pristine m-HfO2(-111), ordered monolayer of the amine C4H11N (R-NH2 → RNH2*, R = butyl)
functional: BEEF-vdW on rev-vdW-DF2 geometries
remark: not checked against measurements; a small difference, which magnifies errors
incremental reaction energy per added molecule (2.29 → 4.58 nm⁻², negative if exothermic): -0.7 eV

clean Cu(100), ordered monolayer of the thiol C11H24OS (R-SH → RS* + ½ H2, R = 11-hydroxyundecyl)
functional: r2SCAN+rVV10 on rev-vdW-DF2 geometries
remark: not checked against measurements; without the metal adatoms that real thiolates bind; a small difference, which magnifies errors
incremental reaction energy per added molecule (3.94 → 4.51 nm⁻², negative if exothermic): -2.1 eV
incremental reaction energy per added molecule (4.51 → 5.26 nm⁻², negative if exothermic): -2.7 eV

clean W(110), ordered monolayer of the carboxylic acid C7H6O2 (R-COOH → RCOO* + ½ H2, R = phenyl)
functional: optB88-vdW on rev-vdW-DF2 geometries
remark: not checked against measurements; a small difference, which magnifies errors
incremental reaction energy per added molecule (4.04 → 4.72 nm⁻², negative if exothermic): -3.2 eV

bare (0001) surface of α-Al2O3, ordered monolayer of the sulfonic acid C18H38O3S (R-SO3H → RSO3* + H*, R = octadecyl, H* on a surface anion)
functional: BEEF-vdW on rev-vdW-DF2 geometries
remark: not checked against measurements; a small difference, which magnifies errors
incremental reaction energy per added molecule (2.56 → 3.41 nm⁻², negative if exothermic): -4.4 eV
incremental reaction energy per added molecule (3.41 → 5.11 nm⁻², negative if exothermic): -1.0 eV

bare (100) face of TiN, inhibitor layer of trimethoxy(phenyl)silane (bound by SiPh(OMe)3 → SiC8H11O2* + CH3O*), in-plane cell area 1.78 nm²
functional: RPBE//r2SCAN+rVV10
remark: r2SCAN+rVV10 missed its lab check on layers' densities and losses; the full layer's count is a toss-up
differential reaction energy per molecule between coverages of 0.6 and 1.1 nm⁻²: 0.76 eV
differential reaction energy per molecule between coverages of 1.1 and 1.7 nm⁻²: 0.98 eV

bare Pt(111), inhibitor layer of 3-hexyne (bound by hexyne → C6H9* + ½ H2), 1.67 nm² cell
functional: rev-vdW-DF2//r2SCAN+rVV10
remark: r2SCAN+rVV10 missed its lab check on layers' densities and losses
differential reaction energy per molecule between coverages of 0 and 0.6 nm⁻²: -2.52 eV
differential reaction energy per molecule between coverages of 0.6 and 1.2 nm⁻²: -2.36 eV
differential reaction energy per molecule between coverages of 1.2 and 1.8 nm⁻²: -2.14 eV
differential reaction energy per molecule between coverages of 1.8 and 2.4 nm⁻²: -1.74 eV
differential reaction energy per molecule between coverages of 2.4 and 3 nm⁻²: -0.90 eV
differential reaction energy per molecule between coverages of 3 and 3.6 nm⁻²: 0.58 eV

a-SiO2 with a surface OH coverage of 4.1 per nm², inhibitor layer of 1,2,4-triazole (bound by triazole + OH* → C2H2N3* + H2O), in-plane cell area 1.45 nm²
functional: optB88-vdW//r2SCAN+rVV10
remark: r2SCAN+rVV10 missed its lab check on layers' densities and losses; one patch of a glass that a learned potential made; the full layer is unfavourable at 200 °C and 100 Pa; the slab has a lower form; this layer may not form
differential reaction energy per molecule between coverages of 2.8 and 3.4 nm⁻²: 0.55 eV
differential reaction energy per molecule between coverages of 3.4 and 4.1 nm⁻²: 1.44 eV

TiO2 (anatase, (101) surface, no adsorbates), ordered monolayer of the carboxylic acid C7H6O2 (R-COOH → RCOO* + H*, R = phenyl, H* on a surface anion)
functional: BEEF-vdW on rev-vdW-DF2 geometries
remark: not checked against measurements; a small difference, which magnifies errors; at one density or more, protons moved, so the layer isn't quite the equation's product
incremental reaction energy per added molecule (3.45 → 5.17 nm⁻², negative if exothermic): -0.2 eV

clean Au(111), ordered monolayer of the carboxylic acid C5H10O2 (R-COOH → RCOO* + ½ H2, R = butyl)
functional: rev-vdW-DF2
remark: not checked against measurements; without the herringbone reconstruction; a small difference, which magnifies errors
incremental reaction energy per added molecule (3.92 → 4.58 nm⁻², negative if exothermic): 0.3 eV
incremental reaction energy per added molecule (4.58 → 5.49 nm⁻², negative if exothermic): -0.3 eV

clean Ru(0001), ordered monolayer of the carboxylic acid C13H10O2 (R-COOH → RCOO* + ½ H2, R = biphenyl-4-yl)
functional: r2SCAN+rVV10 on rev-vdW-DF2 geometries
remark: not checked against measurements; a small difference, which magnifies errors
incremental reaction energy per added molecule (3.17 → 3.97 nm⁻², negative if exothermic): -2.8 eV
incremental reaction energy per added molecule (3.97 → 4.54 nm⁻², negative if exothermic): -2.3 eV

clean Mo(110), inhibitor layer of diethyl disulfide (bound by Et2S2 → 2 C2H5S*), in-plane cell area 1.54 nm²
functional: rev-vdW-DF2//r2SCAN+rVV10
remark: r2SCAN+rVV10 missed its lab check on layers' densities and losses
differential reaction energy per molecule between coverages of 0 and 0.7 nm⁻²: -5.36 eV
differential reaction energy per molecule between coverages of 0.7 and 1.3 nm⁻²: -5.26 eV
differential reaction energy per molecule between coverages of 1.3 and 2 nm⁻²: -5.08 eV
differential reaction energy per molecule between coverages of 2 and 2.6 nm⁻²: -4.24 eV
differential reaction energy per molecule between coverages of 2.6 and 3.3 nm⁻²: -2.86 eV

amorphous WO3 with 4.1 OH/nm² (model of the native oxide on W), inhibitor layer of acetic acid (bound by AcOH + OH* → C2H3O2* + H2O), in-plane cell area 1.46 nm²
functional: ωB97M-V//r2SCAN+rVV10
remark: r2SCAN+rVV10 missed its lab check on layers' densities and losses; one patch of a glass that a learned potential made
differential reaction energy per molecule between coverages of 0 and 0.7 nm⁻²: -0.18 eV
differential reaction energy per molecule between coverages of 0.7 and 1.4 nm⁻²: 0.07 eV
differential reaction energy per molecule between coverages of 1.4 and 2 nm⁻²: 0.04 eV
differential reaction energy per molecule between coverages of 2 and 2.7 nm⁻²: 0.12 eV

clean (111) facet of Cu2O, ordered monolayer of the phosphonic acid C11H26NO3P (R-PO(OH)2 → RPO3H* + H*, R = 11-aminoundecyl, H* on a surface anion)
functional: r2SCAN+rVV10 on rev-vdW-DF2 geometries
remark: not checked against measurements; a non-stoichiometric surface may be more stable; a small difference, which magnifies errors; at one density or more, not every molecule is bonded to the surface; at one density or more, protons moved, so the layer isn't quite the equation's product; at one density or more, includes a rearrangement of the surface
incremental reaction energy per added molecule (3.23 → 4.84 nm⁻², negative if exothermic): -2.8 eV